| formula | space group | functional | Re(ε) at 633 nm | imaginary permittivity ε″ at 633 nm |
|---|---|---|---|---|
| Cu2AuGaSe4 (copper gold gallium selenide) | I-42m | r²SCAN | 0.51 | 0.91 |